Computed values

compound, symmetry, system, functional, result
CoIn, C2/m, -, HSE06 hybrid DFT, DOS within ~0.2 eV of EF 0.215 states/eV per atom; spin polarization ratio near the Fermi energy 22.70 %; maximum site-projected spin moment 1.920 Bohr magnetons
WNb2S4Se2, P-6m2, -, rev-vdW-DF2, DOS within ~0.2 eV of EF 0.658 states/eV per atom
Nb5Pb, Cmmm, -, AM05, DOS within ~0.2 eV of EF 0.861 states/eV per atom
TaNiGa, P-62m, -1% (0001) biaxial strain, TM, DOS within ~0.2 eV of EF 0.432 states/eV per atom